Hg₂MgSSeTe (Cm); DFT (PBEsol); formation energy referenced to the P3m1 phases of MgHg₂STe₂ and MgHg₂SSe₂: 2.526 meV per atom